Within DFT (r2SCAN), La3Cu3Sb4 in I-43d is found to have a shear modulus of 49 GPa and a Young's modulus of 120 GPa.